WIrRh2 [Cmcm]; optB88-vdW (remark: doubtful: it includes the strain energy of another functional's geometry); ΔE_mix vs. P63/mmc WIr3 and P63/mmc WRh3: -2.006 meV per atom